First-principles data

We ran DFT (r2SCAN) on WRuAl [Cmcm] and found that its ω_p is 4.48 eV, its rms Fermi velocity ⟨v_F²⟩^(1/2) is 5.32 ×10⁵ m/s, its ρλ is 14.8 ×10⁻¹⁶ Ω m², its smallest intraband plasma frequency is 2.63 eV, its highest plasma frequency ω_p in any direction is 5.79 eV and its ρλ along the most favorable axis is 10.9 ×10⁻¹⁶ Ω m².
We ran DFT (r2SCAN) on Y2Ga3 [Fdd2] and found that its ω_p is 2.84 eV, its rms Fermi velocity ⟨v_F²⟩^(1/2) is 3.24 ×10⁵ m/s, its ρλ is 22.1 ×10⁻¹⁶ Ω m², its smallest intraband plasma frequency is 2.12 eV, its highest plasma frequency ω_p in any direction is 3.28 eV and its ρλ along the most favorable axis is 17.5 ×10⁻¹⁶ Ω m².
We ran DFT (r2SCAN) on SrNi3B [Imma] and found that its ω_p is 2.90 eV, its rms Fermi velocity ⟨v_F²⟩^(1/2) is 3.51 ×10⁵ m/s, its ρλ is 21.9 ×10⁻¹⁶ Ω m², its smallest intraband plasma frequency is 2.67 eV, its highest plasma frequency ω_p in any direction is 3.28 eV and its ρλ along the most favorable axis is 19.7 ×10⁻¹⁶ Ω m².
We ran DFT (r2SCAN) on Ba2Pd2Zn15 [R-3m] and found that its ω_p is 3.61 eV, its rms Fermi velocity ⟨v_F²⟩^(1/2) is 5.35 ×10⁵ m/s, its ρλ is 21.9 ×10⁻¹⁶ Ω m², its smallest intraband plasma frequency is 2.97 eV, its highest plasma frequency ω_p in any direction is 4.64 eV and its ρλ along the most favorable axis is 14.4 ×10⁻¹⁶ Ω m².
We ran r²SCAN+rVV10 on La4GePS2 [P2/m] and found that its ω_p is 3.27 eV, its rms Fermi velocity ⟨v_F²⟩^(1/2) is 6.42 ×10⁵ m/s, its ρλ is 29.5 ×10⁻¹⁶ Ω m², its smallest intraband plasma frequency is 3.25 eV, its highest plasma frequency ω_p in any direction is 3.28 eV and its ρλ along the most favorable axis is 29.1 ×10⁻¹⁶ Ω m².
We ran DFT (r2SCAN) on Ti3Ta [Cmcm] and found that its ω_p is 4.21 eV, its rms Fermi velocity ⟨v_F²⟩^(1/2) is 3.31 ×10⁵ m/s, its ρλ is 9.71 ×10⁻¹⁶ Ω m², its smallest intraband plasma frequency is 3.93 eV, its highest plasma frequency ω_p in any direction is 4.57 eV and its ρλ along the most favorable axis is 8.13 ×10⁻¹⁶ Ω m².
We ran DFT (r2SCAN) on Ta3Rh3Pd2 [Pmmm] and found that its ω_p is 4.44 eV, its rms Fermi velocity ⟨v_F²⟩^(1/2) is 4.00 ×10⁵ m/s, its ρλ is 11.4 ×10⁻¹⁶ Ω m², its smallest intraband plasma frequency is 3.51 eV, its highest plasma frequency ω_p in any direction is 4.99 eV and its ρλ along the most favorable axis is 8.92 ×10⁻¹⁶ Ω m².
When La2NiPt3Ge4 [P-4m2] is calculated with DFT (r2SCAN), the ω_p is 4.25 eV, the rms Fermi velocity ⟨v_F²⟩^(1/2) is 4.73 ×10⁵ m/s, the ρλ is 13.7 ×10⁻¹⁶ Ω m², the smallest intraband plasma frequency is 2.17 eV, the highest plasma frequency ω_p in any direction is 4.97 eV and the ρλ along the most favorable axis is 10.1 ×10⁻¹⁶ Ω m².
When CuZr6N4 [Cmcm] is calculated with DFT (r2SCAN), the ω_p is 2.88 eV, the rms Fermi velocity ⟨v_F²⟩^(1/2) is 3.72 ×10⁵ m/s, the ρλ is 23.8 ×10⁻¹⁶ Ω m², the smallest intraband plasma frequency is 2.69 eV, the highest plasma frequency ω_p in any direction is 3.02 eV and the ρλ along the most favorable axis is 23.0 ×10⁻¹⁶ Ω m².
We ran DFT (r2SCAN) on Nb2FeIn [P4/mmm] and found that its ω_p is 3.66 eV, its rms Fermi velocity ⟨v_F²⟩^(1/2) is 4.44 ×10⁵ m/s, its ρλ is 17.3 ×10⁻¹⁶ Ω m², its smallest intraband plasma frequency is 2.78 eV, its highest plasma frequency ω_p in any direction is 4.03 eV and its ρλ along the most favorable axis is 14.6 ×10⁻¹⁶ Ω m².
When Ba2Au5Al5 [Amm2] is calculated with DFT (r2SCAN), the ω_p is 3.01 eV, the rms Fermi velocity ⟨v_F²⟩^(1/2) is 4.91 ×10⁵ m/s, the ρλ is 28.7 ×10⁻¹⁶ Ω m², the smallest intraband plasma frequency is 2.78 eV, the highest plasma frequency ω_p in any direction is 3.14 eV and the ρλ along the most favorable axis is 26.2 ×10⁻¹⁶ Ω m².
When CaMgPt4 [F-43m] is calculated with DFT (r2SCAN), the ω_p is 4.81 eV, the rms Fermi velocity ⟨v_F²⟩^(1/2) is 3.89 ×10⁵ m/s and the ρλ is 9.97 ×10⁻¹⁶ Ω m².